| compound | symmetry | case | theory | remark | result |
|---|---|---|---|---|---|
| alpha-quartz silicon dioxide | P3_221, no. 154 | complex of aluminum replacing silicon and tin replacing silicon, charge +1, spin 1, about C1 symmetry, nucleus: O with 1 Si at 1.60 Å and 1 Al at 1.67 Å, 2.74 Å from the atom with the most spin | HSE06 | HSE06, which gave the structure, may spread the hole too far | net p spin on the atom (in its PAW sphere) 0.085 electrons |
| hafnium dioxide | - | O knock-on, baddeleyite-type monoclinic phase with a < b < c and β = 99°, 192-atom cell, T = 0 K, one run, primary knock-on atom bonded to 3 Hf, launched with 24.8 eV at ~3° off [001] and 69° from head-on with a bonded neighbour, aimed to miss the O atom 2.6 Å ahead by 1.0 Å | RPBE on r2SCAN geometries | not checked against measurements; may be off, as a trajectory didn't conserve energy well | potential energy over the perfect crystal's (at the trajectory's highest frame) 19.16 eV |